First-principles data

Task: estimate the DFT (LDA) result for NiCuLaP2 in I-4m2.
Answer: formation energy per atom -0.94 eV per atom